Simulation summary

## CoAsO4(1 1 0) surface (space group No. 74), 4.0 Å thick film
DFT (PBEsol) results
net moment: 0.3 μB per atom

## V11Fe intermetallic (space group No. 12), Va_{V}^× defect (site 1 of 5), 24 atoms per supercell
r2SCAN+rVV10 results
density of states within about 0.4 eV of the Fermi level: 1.283 states/eV per atom

## NbW4S10 (niobium tungsten sulfide) (space group No. 8), v_{S}^× defect (site 3 of 10), 30 atoms per supercell, pure elements as reference
DFT-LDA results
remark: doubtful: it includes the strain energy of another functional's geometry
defect formation energy: 3.6 eV

## SiSTe (space group P21/c)
PET-OMat-S+D3(BJ) (machine-learned potential) results
shear modulus (Hill average): 13.81 GPa
Young's modulus (Hill average): 31.81 GPa
Poisson's ratio (Hill average): 0.151